First-principles data

We ran r2SCAN+U on FeInAlF6 (space group C2, no. 5) and found that its saturation magnetisation μ_0M_s is 0.33 T.

We ran r²SCAN on K2(PF6)Br (space group C2/m, no. 12) and found that its V/N is 18.4 A^3/atom.

When CsEr3Se5 (space group Pnma) is calculated with r2SCAN+rVV10, the me* (DOS) is 0.81 m_0, the effective density of states in the conduction band at room temperature is 1.8e+19 cm^-3, the energy offset of the second conduction band from the first is 0.00 eV, the hole effective mass mp* is 1.0 m_0, the effective hole mass for density of states calculations is 1.8 m_0 and the effective density of states for holes at room temperature is 6e+19 cm^-3.

We ran r2SCAN+rVV10 on C14H28CuN2O12S2 (space group P-1, no. 2) and found that its absolute value of the nuclear quadrupole coupling constant of copper is 87.3 MHz, its highest Cu NQR frequency is 43.7 MHz, its electric field gradient (EFG) Vzz at sulfur nuclei is 1.86 ×10²¹ V/m², its quadrupole asymmetry parameter for sulfur is 0.28, its absolute value of the nuclear quadrupole coupling constant of sulfur is 3.12 MHz and its highest S NQR frequency is 1.58 MHz.

We ran r2SCAN+rVV10 shifted to the HSE06 gap on CsRbAgP (space group Ama2, no. 40) and found that its n (E ∥ a, λ = 589 nm) is 3.31, its refractive index n along [010] at λ = 589 nm is 3.38 and its refractive index along the c axis at 589 nm is 2.61.

When δ′-NbN (space group P63/mmc) is calculated with r²SCAN, the absorption cross section per particle volume (C_abs/V) for a small sphere immersed in water, 400 to 700 nm is 6.7 μm²/μm³ and the absorption cross section per particle volume (C_abs/V) for a small sphere immersed in water, 700 to 1350 nm is 2.8 μm²/μm³.

When ScPdAuAl (space group F-43m, no. 216) is calculated with r²SCAN, the real part of the dielectric constant at a wavelength of 633 nm is -7.8 and the Im(ε) at 633 nm is 6.1.

When NbAu8Al2 (space group C2/m, no. 12) is calculated with r²SCAN, the optical reflectivity R at 450 nm is 59 %, the optical reflectivity R at 550 nm is 63 %, the optical reflectivity R at 633 nm is 64 % and the optical reflectivity R at 650 nm is 64 %.